formula; symmetry; method; remark; energy difference ΔE with respect to the Fmmm ordered configuration [meV/atom]
In2Au4SbBi; F222; rMS-RPBEl; doubtful: it includes the strain energy of another functional's geometry; 3.330